Calculated properties

When LuY2CuO6 (space group Cmme) is calculated with DFT-HSE06, the theoretical VBM–CBM gap is 1.97 eV.

We ran HSE06+D3 on InNHCl (space group P21/c) and found that its theoretical VBM–CBM gap is 3.73 eV.